Computed values

NaHg2SI (P4/mmm, tetragonal); WC; volume 29.4 Å³ per atom
MoGeSi(1 0 0) surface (Cmmm, orthorhombic), 9.3 Å thick; RPBE; density of states within about 0.2 eV of the Fermi level 0.561 states/eV per atom
sodium hydride (NaH) (Fm-3m, cubic), (0 0 1) face, 12.0 Å thick; PET-MAD-S 1.6 (machine-learned potential); surface energy 0.28 J/m²
In3NPAs(11-20) surface (P3m1, trigonal), 8.0 Å thick; PBEsol; electron affinity 4.50 eV
ZrSnS3Se (P3m1, trigonal), N-on-Se substitution (N_Se), on 1 of 4 sublattice sites; PBE+D3(BJ); substitution energy 2.58 eV
B1 niobium carbide, neutral vacancy on the C sublattice (V_C), 54-atom cell, Nb-rich growth conditions; r2SCAN; formation energy -1.19 eV
MgHgTe2 (R3m), (11-20) surface, 6.9 Å film; revTPSS; electron affinity 3.86 eV
Sr-122 (SrFe2As2) (I4/mmm, tetragonal), (1 0 1) face, 3.8 Å thick; LDA; electron affinity 4.50 eV
PbSn2C3 (lead tin carbide) (P3m1, trigonal), Al-on-Sn substitution (Al_Sn) (site 2 of 2), on 1 of 8 sublattice sites; LDA (remark: doubtful); net spin moment of the cell 0.221 μB; largest spin moment on one atom 0.016 μB
hexagonal sodium antimonide(0001) surface (P6_3/mmc, hexagonal), 18.9 Å thick; PBEsol; ionization potential 2.85 eV [expt.: Na3Sb (P63/mmc): ionisation energy = 3.1 eV (film, effective photoemission threshold of photocathode)]
PtNiSi2 (platinum nickel silicide) (Pm, monoclinic), neutral vacancy on the Ni sublattice (V_Ni) (site 2 of 3), 24-atom simulation cell; r2SCAN; mean outward shift of the defect site's first shell of neighbours -0.040 Å; largest shift of a host atom 0.113 Å
2H-tantalum disulfide, nanosheet, 2L; PBE+D3(BJ); cleavage energy 0.55 J/m²
Zr2HfSiO8 (Cmmm, orthorhombic), Nb-on-Hf substitution (Nb_Hf), on 1 of 4 sublattice sites; PBE; lattice constant a 6.672 Å; lattice constant b 6.677 Å; lattice constant c 6.262 Å; mean distance from the doped site to its 6 nearest neighbours 2.082 Å; change in volume per atom -0.354 %
beta-molybdenum ditelluride, nanosheet, number of layers: 1; LDA (remark: doubtful: it includes the strain energy of another functional's geometry); formation energy -0.22 eV per atom
intermetallic TiGa3(1 1 1) surface (Pm-3m, cubic), 11.4 Å thick; WC (remark: doubtful: it includes the strain energy of another functional's geometry); surface energy 0.55 J/m²
Ba3ZrSn2O9 (P-3m1); PBEsol0; calculated widest gap near the Fermi level 5.225 eV; calculated gap between filled and empty levels 5.225 eV
Ta3Nb2C5 (tantalum niobium carbide) (C2/m, monoclinic), W-on-Ta substitution (W_Ta) (site 1 of 2), 11.1% W doping; WC; density of states within about 0.4 eV of the Fermi level 0.339 states/eV per atom
sillimanite (Al2SiO5) (Pnma); PBEsol (remark: doubtful: it includes the strain energy of another functional's geometry); formation energy -3.01 eV per atom [expt.: formation enthalpy = -623.7 kcal/mol (sillimanite, 291 K)]
AgCuIn2S4 (I-4), (100) surface, 5.6 Å film; PBEsol; calculated band gap 0.88 eV
HfTiMo2O8 (hafnium titanium molybdenum oxide) (P2, monoclinic); PBEsol; formation energy -2.55 eV per atom
tantalum tetratelluride (TaTe4), (110) slab, approx. thickness 9 Å, Se instead of the outermost Te; PBEsol; mean distance to the nearest neighbour 2.711 Å; height between the outermost atoms 7.956 Å; distance from a replaced site to the nearest atom of the rest of the film 2.613 Å
CsRbSnBr3I3 (C2, monoclinic); PBEsol+D3(BJ) (remark: doubtful: it includes the strain energy of another functional's geometry); energy of mixing from Cs2SnBr3I3 and Rb2SnBr3I3 in the Fmm2 structure 0.626 meV/atom
zinc-blende silicon carbide(1 1 0) surface, d_slab = 9.3 Å, hydrogen termination; PBE; distance between the film's outermost nuclei other than H 7.712 Å; shortest distance between two atoms other than H 1.875 Å
hafnium titanate (HfTiO4) (Pmn2_1, orthorhombic); PBE; volume 19.1 Å³ per atom